Simulation summary

Mg<sub>2</sub>Cu (#62), wavelength: 633, thickness: 10 by DFT (r2SCAN) → chroma 2, solar absorptance of a flat surface 13 %, visible light transmittance of a film 10 nm thick 28 %, hyperbolic bandwidth 0.00 eV, polarization-dependent reflectance difference (633 nm) 3 points, mean absorption cross section per unit volume of a small sphere in water at wavelengths from 400 to 700 nm 8.6 μm² per μm³
ZrPtP (#62), wavelength: 633, thickness: 10 by DFT (PBEsol) → chroma 2, solar absorptance of a flat surface 48 %, visible light transmittance of a film 10 nm thick 20 %, hyperbolic bandwidth 0.00 eV, polarization-dependent reflectance difference (633 nm) 3 points
Y<sub>3</sub>Al<sub>2</sub> (#127), wavelength: 633, thickness: 10 by DFT (PBEsol) → chroma 5, solar absorptance of a flat surface 46 %, visible light transmittance of a film 10 nm thick 41 %, hyperbolic bandwidth 0.00 eV, polarization-dependent reflectance difference (633 nm) 4 points, mean absorption cross section per unit volume of a small sphere in water at wavelengths from 400 to 700 nm 22.3 μm² per μm³
MgPtSi (#62), wavelength: 633, thickness: 10 by DFT (PBE) → chroma 6, solar absorptance of a flat surface 35 %, visible light transmittance of a film 10 nm thick 31 %, hyperbolic bandwidth 0.00 eV, polarization-dependent reflectance difference (633 nm) 6 points
HfNiBe (P-6m2), wavelength: 1064, thickness: 10 by DFT (r2SCAN) → chroma 7, solar absorptance of a flat surface 36 %, visible light transmittance of a film 10 nm thick 31 %, hyperbolic bandwidth 0.00 eV, polarization-dependent reflectance difference (1064 nm) 1 points
NiAs<sub>2</sub> (#225), wavelength: 633, thickness: 10 by DFT (PBEsol) → chroma 10, solar absorptance of a flat surface 33 %, visible light transmittance of a film 10 nm thick 12 %, hyperbolic bandwidth 0.00 eV, polarization-dependent reflectance difference (633 nm) 0 points, mean absorption cross section per unit volume of a small sphere in water at wavelengths from 400 to 700 nm 11.8 μm² per μm³
Cu<sub>2</sub>Te<sub>2</sub>I (#71), wavelength: 1500, thickness: 10 by r2SCAN+rVV10 → chroma 17, solar absorptance of a flat surface 50 %, light transmittance τ<sub>v</sub> for a 10-nm-thick layer 84 %, hyperbolic bandwidth 1.75 eV
ScIn<sub>2</sub>Sn<sub>2</sub> (#65), wavelength: 300, thickness: 10 by DFT (PBE) → chroma 3, solar absorptance of a flat surface 23 %, visible light transmittance of a film 10 nm thick 16 %, hyperbolic bandwidth 0.00 eV, polarization-dependent reflectance difference (300 nm) 5 points
HfZrAsI2 (P3m1), wavelength: 633, thickness: 10 by DFT (r2SCAN) → chroma 5, solar absorptance of a flat surface 61 %, light transmittance τ<sub>v</sub> for a 10-nm-thick layer 54 %, hyperbolic bandwidth 0.48 eV
NbMoSi4 (F222), wavelength: 1550, thickness: 10 by DFT (PBEsol) → chroma 3, solar absorptance of a flat surface 49 %, visible light transmittance of a film 10 nm thick 15 %, hyperbolic bandwidth 0.00 eV, polarization-dependent reflectance difference (1550 nm) 7 points
Hf2NCl2 (P-3m1), wavelength: 633, thickness: 10 by DFT (PBEsol) → chroma 12, solar absorptance of a flat surface 49 %, visible light transmittance of a film 10 nm thick 65 %, hyperbolic bandwidth 1.14 eV, polarization-dependent reflectance difference (633 nm) 28 points
Pd<sub>5</sub>HgSe (#123), wavelength: 633, thickness: 10 by DFT (PBEsol) → chroma 6, solar absorptance of a flat surface 36 %, visible light transmittance of a film 10 nm thick 23 %, hyperbolic bandwidth 0.00 eV, polarization-dependent reflectance difference (633 nm) 1 points, mean absorption cross section per unit volume of a small sphere in water at wavelengths from 400 to 700 nm 17.8 μm² per μm³